DFT results

Within DFT (r2SCAN), Ca4As2BrI in R-3m is found to have a volumetric mass density of 3.617 g/cm^3, a mean distance to the closest neighbouring atom of 3.005 Å, a lattice parameter a of 4.348 Å, a unit-cell parameter c of 43.49 Å and an avg. 1NN shell distance (Ca site) of 3.014 Å. Within hybrid DFT (HSE06), 27R-SiC in R3m (+2% uniaxial strain along [0001], other dimensions held) is found to have a calculated lowest direct bandgap of 4.219 eV. In experiments on unstrained SiC (cubic, F-43m), the smallest direct gap is 6.0 eV (300 K). Within hybrid DFT (HSE06), V3Mo2 intermetallic in No. 166 (-1.5% uniaxial strain along [0001]) is found to have an atomic volume of 13.8 Å³ per atom. As3Ga3InSb in No. 6 was studied in HISS, where its calculated lowest direct bandgap equals 0.983 eV. Within hybrid DFT (HSE06), Mg2Cd2ZnS5 (magnesium cadmium zinc sulfide) in No. 44 is found to have a calculated lowest direct bandgap of 3.097 eV. Within DFT (PBEsol), ordered Zn0.5Hg0.5Se in No. 8 is found to have a Hill shear modulus of 20.03 GPa, an E_Hill of 53.81 GPa, a maximum zone-centre vibrational frequency of the computational cell of 214.6 cm⁻¹, a Poisson's ratio from the Hill-averaged bulk and shear moduli of 0.343, a longitudinal sound velocity vl (polycrystalline) of 3.479 km s⁻¹ and a transverse acoustic velocity vT in polycrystalline form of 1.699 km s⁻¹. B2 NiMn in Pm-3m (+4.5% uniaxial strain along [111]) was studied in MACE-MPA-0 (machine-learned potential), where its strain energy equals 19.93 meV atom⁻¹ and its uniaxial stress σ (positive in tension) equals 10.56 GPa. Within TASK, RbKCa2As2 (rubidium potassium calcium arsenide) in No. 99 is found to have a hole effective mass mh* harmonically averaged over directions of 1.558 m_e. Ca2HgO3 (calcium mercury oxide) in No. 166 was studied in DFT (r2SCAN), where its E_f equals -2.35 eV per atom. Within HISS, BaCuZn2 in R3m is found to have a N(E) within ~0.2 eV of EF of 0.453 states/eV per atom and an average band velocity magnitude at EF of 6.766 10⁵ m/s. Within DFT (LDA), ClHIK in No. 6 is found to have an E_f of -1.35 eV per atom. Within MACE-MPA-0 (machine-learned potential), AgAsLi2S4 in No. 121 is found to have an atomic volume of 21.6 Å³ per atom. ordered AlSb0.5As0.5 in No. 115 (1 + 1 superlattice) was studied in PET-OMat-S (machine-learned potential), where its bulk elastic modulus equals 57 GPa. Within DFT (LDA), V2RhC in P63/mmc is found to have an atomic volume of 10.9 Å³ per atom. Within DFT (r2SCAN), VW2 intermetallic in No. 12 is found to have a lattice parameter a of 9.314 Å, a lattice parameter b of 4.382 Å, a unit-cell parameter c of 5.371 Å, a volumetric mass density of 15.47 g/cm^3, a mean distance to the closest neighbouring atom of 2.674 Å and a ∠(a, c) of the conventional cell of 124.9 °. Within evGW0@r2SCAN, H4NNaS4W in No. 82 is found to have a calculated band gap of 4.00 eV. Within MACE-MPA-0 (machine-learned potential), HgTe in F-43m (-4.5% biaxial strain in the (001) plane, other dimensions held) is found to have a strain energy of 39.59 meV atom⁻¹ and an average of the two in-plane principal stresses (tension taken as positive) of -4.141 GPa. H2KN in No. 11 was studied in evGW0@r2SCAN, where its calculated lowest direct bandgap equals 5.346 eV. MgSe2 (magnesium selenide) in No. 58 was studied in DFT (r2SCAN), where its atomic volume equals 23.2 Å³ per atom. LaZn2P2 (lanthanum zinc phosphide) in No. 139 was studied in PET-OMat-S (machine-learned potential), where its Hill shear modulus equals 33.78 GPa, its E_Hill equals 88.70 GPa, its elastic constant C11 equals 151.3 GPa, its elastic constant C12 equals 58.35 GPa, its elastic constant C13 equals 39.60 GPa and its elastic constant C33 equals 137.4 GPa. Within Stillinger-Weber (force field), Cd3Hg2SeTe4 in No. 160 is found to have a lowest zone-center optical phonon frequency (negative if imaginary) of 25.86 cm⁻¹. Within DFT (r2SCAN), BaInZn2Ge (barium indium zinc germanide) in No. 44 is found to have an atomic volume of 23.5 Å³ per atom. AsHgI3Zn2 in No. 6 (+2.4% biaxial strain in the (010) plane) was studied in DFT (PBEsol), where its strain energy equals 3.945 meV atom⁻¹ and its average of the two in-plane principal stresses (tension taken as positive) equals 0.755 GPa. Within SOGGA, Al2As2InN in No. 44 is found to have a N(E) within ~0.2 eV of EF of 0.016 states/eV per atom. Br3I2In3Tl2 in No. 12 was studied in hybrid DFT (HSE06) (remark: doubtful: it includes the strain energy of another functional's geometry), where its mixing enthalpy with respect to C2/m Tl5Br3I2 and C2/m In5Br3I2 equals 0.394 meV atom⁻¹. MgIrZn2 intermetallic in No. 139 was studied in DFT (PBEsol), where its Debye characteristic temperature from elastic data equals 322.2 K. ordered HfZn0.5Cd0.5 in No. 123 was studied in DFT (PBEsol), where its average band velocity magnitude at EF equals 3.804 10⁵ m/s, its Hill shear modulus equals 42.02 GPa, its E_Hill equals 112.1 GPa, its elastic constant C11 equals 136.8 GPa, its elastic constant C12 equals 103.2 GPa and its elastic constant C13 equals 96.70 GPa. GeRu6Si2 in No. 189 (on the lattice of Pd6GeSi2) was studied in hybrid DFT (HSE06), where its calculated band gap equals 0.00 eV. Ba2SrZn2 intermetallic in No. 164 was studied in vdW-DF3-opt2, where its N(E) within ~0.2 eV of EF equals 1.220 states/eV per atom. Within DFT (PBEsol), HfZrZnGa intermetallic in No. 119 is found to have an elastic constant C13 of 99.00 GPa, an elastic constant C33 of 164.1 GPa, an elastic constant C44 of 94.24 GPa, a Poisson's ratio from the Hill-averaged bulk and shear moduli of 0.314, a longitudinal sound velocity vl (polycrystalline) of 4.434 km s⁻¹ and a transverse acoustic velocity vT in polycrystalline form of 2.308 km s⁻¹. Within TM, Mo4CuGa in I422 (remark: doubtful: it includes the strain energy of another functional's geometry) is found to have an E_f of 0.13 eV per atom. ZrNb3C3 (zirconium niobium carbide) in No. 160 (at 4.5 GPa) was studied in hybrid DFT (HSE06) (remark: doubtful: the average over energy may be far from the value at the Fermi level itself, and can even change the other way), where its N(E) within ~0.2 eV of EF equals 0.562 states/eV per atom.